Compound  Space group  Case  Theory  Remark  Result
Hf2NbS3Te3  P3m1  neutral Hf vacancy (next to 6 S), 36-atom cell, from the pure elements  rVV10  -  formation energy 7.4 eV
tetragonal Br$_{5}$InNa$_{4}$(100) slab  No. 87  19.2 Å thick layer  PBEsol  -  surface energy 0.2 J/m²
monoclinic ordered PbS$_{0.2}$Te$_{0.8}$  No. 12  neutral interstitial Cu atom (Cu$_{\mathrm{i}}$), calculated in a cell of 30 atoms  HSE06  -  calculated widest gap near the Fermi level 0.928 eV; calculated gap between filled and empty levels 0.000 eV
orthorhombic BeCd$_{2}$SeTe$_{2}$(010) slab  No. 44  6.4 Å thick layer  PBEsol  -  calculated smallest direct gap 1.150 eV
In2Ga4PAs5  P3m1  neutral Ga vacancy (site 4 of 4), 36-atom cell, from the pure elements  SCAN+rVV10  doubtful: it includes the strain energy of another functional's geometry  formation energy 2.3 eV
ScAg5  F-43m  -  PBEsol  -  formation energy -0.1 eV per atom
hexagonal Ga$_{6}$Rh$_{4}$Y  No. 187  substitutional Pt impurity at the Rh site (PtRh) (9-fold site), 1 out of 12  PBEsol  -  density of states within about 0.4 eV of the Fermi level 0.387 states/eV per atom
rhombohedral AgCuNiSn  No. 166  neutral Ni vacancy defect (VNi), calculated in a cell of 32 atoms  r2SCAN  -  density of states within about 0.4 eV of the Fermi level 0.393 states/eV per atom
Ta5WC6  C2/m  (100) surface, 14.1 Å film  optPBE-vdW  -  density of states within about 0.2 eV of the Fermi level 0.325 states/eV per atom
orthorhombic ordered Ta$_{0.5}$Nb$_{0.5}$Mo(010) slab  No. 35  9.2 Å thick layer  HSE06  -  work function 4.7 eV
hexagonal perovskite BaNiO₃(112̄0) surface  -  t_film = 8.4 Å  HSE06  -  surface energy 0.9 J/m²
tetragonal C$_{5}$Ta$_{3}$Zr$_{2}$(110) slab  No. 139  9.1 Å thick layer  MACE-MPA-0 (machine-learned potential)  -  surface energy 1.9 J/m²
monoclinic GeO$_{5}$SrZr  No. 15  neutral O vacancy defect (VO) (site 1 of 3), calculated in a cell of 32 atoms  PBEsol  -  calculated widest gap near the Fermi level 3.343 eV; calculated gap between filled and empty levels 0.265 eV
Mn2Fe9Co5  P4/mmm  Au substituting for Co (site 3 of 3), 1 in 10  r2SCAN  -  density of states within about 0.4 eV of the Fermi level 0.535 states/eV per atom; spin polarisation near the Fermi level -18.33 %; net spin moment of the cell 76.53 μB; largest spin moment on one atom 2.859 μB
MnBSi  P21/m  (010) surface, 5.7 Å film  r2SCAN  doubtful  net magnetic moment 0.3 μB per atom
tetragonal Al$_{4}$Rh$_{5}$Zr  No. 123  -  PBEsol  without LO-TO splitting  highest zone-center phonon frequency 405 cm⁻¹